Hf2Ni2SnGe in P-4m2 | the study of doping limits (r2SCAN+rVV10, against HSE06's band edges) | p-type Fermi-level pinning energy above the valence-band maximum -0.56 eV | E_C − E_F at the n-type doping limit -0.88 eV
NbTeI in C2/m, (100) surface plane | r2SCAN+D4 | vacuum work function 4.9 eV
La2NiHfO6 in P21/c | r2SCAN | bulk modulus B_0 162 GPa
Hf6O11F2 in P-1 | r2SCAN | average surface energy γ_avg of the Wulff particle 0.69 J/m^2 | dominant facet family's share of the equilibrium crystal shape (ECS) area 61 % | Wulff shape flatness 3.4 | elongation of the crystal's equilibrium form 1.1 | ECS sphericity 0.67 | formation energy E_f of 5 nm NPs -3.711 eV per atom